Simulation summary

Al6SbP2As3 (Cm); DFT (PBEsol) (remark: doubtful: it includes the strain energy of another functional's geometry); energy of mixing from Al2PAs and Al2SbAs in the R3m structure 0.081 meV/atom